r2SCAN with HSE06 band edges run on Ba on InAs(110) (remark: this method failed a lab check: a barrier's change between two contacts on one III–V crystal; this method failed a lab check: a barrier's change between two nitrides or other such compounds on Si or Ge) finished: Schottky barrier to the conduction band = -0.384 eV, Schottky barrier to the valence band = 0.633 eV